First-principles data

Within HSE06, the (100) surface plane of N3Y4 (I4/mmm) (t_film = 7.3 Å) is found to have a mean density of states in a window of roughly ±0.2 eV centred on EF of 0.360 states/eV per atom. The (100) surface of MgYAl4 (Immm) (8.9 Å film) was studied in HSE06, where its theoretical band gap equals 0.00 eV. Within PBEsol, As at the Se position (As_Se) (site 2 of 2) in Cd2SSe (P-1) (1 in every 9 substituted) is found to have a lattice parameter along the a axis of 3.866 Å, a b-axis length of 7.849 Å, a lattice constant c of 8.716 Å, an average bond length at the dopant site (6 nearest neighbors) of 2.767 Å and a relative change in mean atomic volume of -0.077 %. Within MGGAC, GeO4V (I41md) (remark: doubtful) is found to have an electron effective mass of 2.73 m_e. Within PBEsol, the (101) surface plane of Ni2Se2Tl (I4/mmm) (t_film = 7.3 Å) is found to have an E_surf of 0.47 J m⁻². Within r2SCAN+SOC, Cu at the Au position (Cu_Au) in AuC2SiTa4 (P-6m2) (1 in every 4 substituted) is found to have an energy of substitution of 0.85 eV. A neutral N interstitial defect (N_i) in Ta3W5 (Im-3m) (supercell of 32 atoms, under tungsten-rich conditions) was studied in r2SCAN+SOC (remark: doubtful: it includes the strain energy of another functional's geometry), where its E_form equals -0.63 eV. Pb at the Bi position (Pb_Bi) in BiLaO6Sc2 (Pmm2) (1 in every 4 substituted) was studied in HSE06, where its theoretical maximum gap around the Fermi energy equals 4.016 eV and its theoretical energy gap between occupied and unoccupied states equals 0.000 eV. Within MS1, the (10-10) surface plane of InIrNb (P-62m) (t_film = 20.0 Å) is found to have a mean density of states in a window of roughly ±0.2 eV centred on EF of 0.523 states/eV per atom. Within r2SCAN+SOC, a neutral vacant Pt site (Va_Pt) (12-fold site) in CuPt3Sc2Si4 (P-4m2) (40-atom cell, chemical potentials of the pure elements) is found to have an E_form of 2.66 eV. Within r²SCAN, Sn2V (P6222) is found to have a mean density of states in a window of roughly ±0.4 eV centred on EF of 0.413 states/eV per atom, a spin polarization ratio near the Fermi energy of -16.31 %, a GH of 58.92 GPa, a VRH Young's modulus of 147.9 GPa, an elastic modulus C11 of 169.9 GPa and an elastic modulus C12 of 65.72 GPa. Within HSE06, a neutral P-on-B antisite defect (P_B) (site 1 of 4) in AsB4P3 (P3m1) (32-atom cell, chemical potentials of the pure elements) (remark: doubtful: it includes the strain energy of another functional's geometry) is found to have an E_form of 3.73 eV.